We ran revPBE on ordered Sc0.875In0.125N (R-3m) (remark: doubtful: the gap is so narrow that the bands may be inverted) and found that its electron band mass is 0.32 mₑ.
When Sc2BiLaO6 (P3m1) (external pressure of 5 GPa) is calculated with PBE, the electron band mass is 0.71 mₑ.
We ran PBE+D3 on ordered Si2.5Ge0.5N4 (Pm) (remark: doubtful) and found that its electron band mass is 0.53 mₑ.
We ran PBE on ordered Ge1.5Si1.5N4 (C2) (ε_[001] = +1.2%, uniaxial) and found that its electron band mass is 0.39 mₑ.
When Ag3Cl2Br (I4/mmm) is calculated with PBE, the electron band mass is 0.24 mₑ.
When HfSi3O8 (P-4m2) is calculated with rSCAN, the electron band mass is 0.67 mₑ.
We ran PBEsol on yttrium orthoaluminate (Imma) and found that its electron band mass is 0.78 mₑ.
When ordered Hf0.25Zr0.75O2 (I-42m) (external pressure of 3 GPa) is calculated with r2SCAN, the electron band mass is 0.85 mₑ.
When ordered Sn0.5Ge0.5O2 (P21/c) is calculated with PBE, the electron band mass is 0.18 mₑ.
We ran revTPSS on MgBaOS (R3m) and found that its electron band mass is 0.31 mₑ.
When HgCd2MgTe4 (Cm) is calculated with PBE+D3(BJ), the electron band mass is 0.07 mₑ.
We ran AM05 on PbZrBa2O6 (P4/mmm) (remark: doubtful: the gap is so narrow that the bands may be inverted) and found that its electron band mass is 0.18 mₑ.
When SnZrSr2O6 (P4/m) is calculated with PBEsol, the electron band mass is 0.45 mₑ.
When ordered Ga0.5Al0.5As (Cm) (ε_[100] = -1.6%, uniaxial) is calculated with PBEsol, the electron band mass is 0.07 mₑ.
We ran rVV10 on Al2KRbBr8 (Cmmm) and found that its electron band mass is 0.31 mₑ.
When ordered Ga0.75Al0.25N (P3m1) is calculated with PBEsol, the electron band mass is 0.20 mₑ.
When Ge2SiN4 (R3m) (-1.5% biaxial strain parallel to (0001)) is calculated with PBE+D3, the electron band mass is 0.36 mₑ.
When AlGaS3 (Cc) (+0.75% biaxial strain parallel to (001)) is calculated with PBEsol, the electron band mass is 0.30 mₑ.
We ran MS2 on Ti2ZrHfO8 (Cmm2) (uniaxially strained by +1% along [100], zero transverse strain) (remark: doubtful: the result may have an error that comes from the set-up or the analysis) and found that its electron band mass is 1.33 mₑ.
When Pb3GeO4 (Cm) (at 3 GPa) is calculated with GLLB-SC, the electron band mass is 0.32 mₑ.
When Na3LiCl4 (P-43m) is calculated with LDA, the electron band mass is 0.46 mₑ.
We ran optB88-vdW on SnGeSiO6 (P2) and found that its electron band mass is 0.48 mₑ.
When PbAu2S3 (Cc) (ε_[010] = +1%, uniaxial) is calculated with PBE, the electron band mass is 0.34 mₑ.
When ordered Sr0.5Ba0.5F2 (P4/mmm) is calculated with PBE, the electron band mass is 0.54 mₑ.